Calculated properties

InGaAsP (R3m) / r²SCAN / mass per unit volume 4.97 g/cm^3 / E_hull (compound itself excluded from the hull) 90 meV atom⁻¹ / E_coh 3.24 eV/atom
BaCd(SeO3)2 (Pnma) / G0W0 from r2SCAN / bandgap calculated with G0W0 5.73 eV
BaSe2S (P-421m) / r2SCAN+rVV10 / magnetic moment 0.0 μB/atom
TlAsO2 (Cc) / HSE / calculated minimum direct energy gap 3.72 eV / calculated band gap including spin-orbit coupling 3.22 eV
Ba2AuScO4 (P4/mmm) / G0W0 from r2SCAN (with r2SCAN's spin-orbit coupling added) / calculated smallest direct gap from G0W0 with spin-orbit coupling 3.49 eV / lowest direct bandgap relative to the fundamental bandgap (one-shot GW with spin-orbit interaction) 0.16 eV
MoFe2B4 (Immm), (112) surface / r²SCAN / work function φ 4.8 eV
wurtzite-stannite Cu2MgSnS4 / r²SCAN / ε_∞ (r2SCAN) 7.55
ScAlO3 perovskite (Pnma) / DD-r2SCANH / calculated band gap 7.7 eV
NiRh3B3 (Pnma) / r²SCAN / atomic volume 10 Å³ per atom
ordered Mg0.25Zn0.75Se (I-42m) / r2SCAN+rVV10 / atomic volume 23 Å³ per atom
Ta3V7Si6 (Cm) / GGA-PBEsol / atomic volume 14 Å³ per atom
ordered Hf0.875Ti0.125O2 (P1), neutral vacant Hf site / r²SCAN / change in net magnetic moment per vacancy 0.00 μB